Calculated properties

Formula & Symmetry & Case & Functional & Remark & Result \\
\hline
Ti2CN & I41/amd & O migration by the interstitial mechanism, at rest O takes a site of N and pushes that atom out, in the fastest direction, along [001] & PBEsol + harmonic transition-state theory on rescaled r2SCAN geometries and vibrations & not checked against measurements; the lowest interstitial has a host atom off its site, which may take a high barrier to reach; in the undisturbed crystal it would dissolve less, bind to vacancies much more strongly and perhaps move faster; most of the impurity would be trapped at vacancies, so a measured diffusivity would be lower; reaching this path from the most stable site may cost more & log₁₀ D (D in m²/s) at 100 °C -36.0; log₁₀ D (D in m²/s) at 400 °C -23.3; log₁₀ D (D in m²/s) at 800 °C -17.4; diffusion activation energy Q (from the slope of the Arrhenius plot at 400 °C) 2.11 eV; log10 D$_{0}$ (D$_{0}$ in m²/s, T = 400 °C) -7.5 \\
Si (Fd-3m) with O on 1.56% of the Si sites (7.7×10²⁰ cm⁻³) & - & periodic array of neutral dopants, at the undoped r2SCAN lattice, site symmetry mm2, no spin-orbit coupling & r2SCAN & not checked against measurements; one dopant per cell can't show mixed charge states & host-band free-carrier count per dopant 0.00 \\
a Si dangling bond (backed by two O and one Si) near the interface of SiO2 on Si(111) & - & 1.4 Å into the amorphous SiO2 from interface 1, total charge +1, reaction: Si-H + H in a bond of the channel → bare Si + H2 & r2SCAN & one path at one site in one model; the reactants have a lower arrangement; only H's modes are counted; the same calculation in HSE06 missed its lab check & zero-point energy of the transition state minus that of the reactant state, with hydrogen -0.129 eV; zero-point energy correction to the forward activation energy, with deuterium -0.091 eV; zero-point energy correction to the reverse barrier for hydrogen -0.087 eV; zero-point shift of the backward barrier, ²H -0.061 eV; zero-point vibrational energy (ZPVE) correction to the energy of reaction, with H -0.042 eV; zero-point energy contribution to ΔE of reaction, with deuterium -0.030 eV \\
gold interstitial in amorphous Ru$_{80}$P$_{20}$ & - & relaxed from the largest voids, mean over sites & RPBE on r2SCAN geometries & the same calculation in r2SCAN missed its lab check; a learned potential made the glass; other atoms move most in some hops; single hops understate the barrier to diffusion & lowest hopping barrier (single jump) 1.50 eV \\